Within r2SCAN, H_i defect in amorphous In-Mg-Zn oxide, cation ratio In:Mg:Zn = 3:1:2 (charge state -1, H forms a hydroxyl on an O with one Zn (2.06 Å) and two In neighbours (2.19, 2.20 Å), nearest other O 1.5 Å from H) (remark: a learned potential made the glass; this method's wavenumbers just missed their lab check) is found to have an O-H stretching frequency in the harmonic approximation of 2457 cm-1, a d(O–H) of 1.029 angstrom and a Bader charge on H of 0.62 e.

Within LAK on r2SCAN geometries, an O atom (neighbours Ga at 1.96 Å (which has 5 O), In at 2.19 Å (6 O), In at 2.19 Å (5 O), In at 2.32 Å (7 O); 3.99 Å from the defect) at an O vacancy with one H 2.6 Å away (charge -1; as H on metal; the missing O was bonded to 3 In and 1 Zn; the metals nearest to the vacant site are Ga at 1.7 Å, In at 1.7 Å, In at 2.5 Å, In at 2.9 Å and Zn at 3.2 Å) in amorphous mixed oxide of indium, gallium and zinc in the atomic proportions 4:1:1 (remark: such values missed their lab check; a learned potential made the glass; metals trap two of the electrons, and in HSE06 such forms are almost never as stable as charge +1; the sign means little, as η is near 1) is found to have a ¹⁷O quadrupolar coupling constant C_Q of -2.32 MHz and an asymmetry η_Q of the quadrupole coupling tensor of 0.77.

Lithium diffusing by the vacancy mechanism in AlRh [Pm-3m, no. 221] (Al sublattice, paired with V_Al, rich limits at the elemental references or the onset of spontaneous vacancy formation, other compounds not considered) was studied in PBEsol on r2SCAN geometries (remark: the same calculation in r2SCAN missed its lab check; may not be converged with the cell's size; diffusion in real samples may be far faster), where its Q with thermal equilibrium vacancies (Rh-rich limit) equals 2.46 eV and its Q with thermal equilibrium vacancies (Al-rich limit) equals 4.40 eV.

a single H atom bound to the Si-terminated tetragonal WSi2(112) slab already carrying 7.2 N adatoms per nm² (lateral cell area: 1.24 nm²) was studied in r2SCAN+rVV10//rev-vdW-DF2 (remark: the same calculation in rev-vdW-DF2 missed its lab check on clean surfaces; the surface itself rearranges), where its energy of formation from H2(g) equals -0.65 eV and its coverage-induced change in adsorption energy from the clean surface (positive if weaker) equals 0.03 eV.